Calculated properties

PBE gives the (010) face of Mo1 Nb1 [No. 65] (4.6 Å film) a specific surface energy of 2.45 J m-2. PBE gives the (110) face of Ge2 Ni1 Ti1 [No. 31] (9.8 Å film) a specific surface energy of 0.68 J m-2.